Crystal & Method & Remark & Result \\
\hline
bcc chromium(100) grown on trigonal barium antimonate (11$\bar{2}$0) & r2SCAN+rVV10 & this method failed a lab check: work of separation & ideal work of separation (W$_{sep}$) 3.07 J m⁻² \\
film of cadmium(0001) on yttrium tantalate ($\bar{1}$11) (M′-fergusonite structure) & r2SCAN+rVV10 & - & interface distance d$_{int}$ 2.54 angstrom \\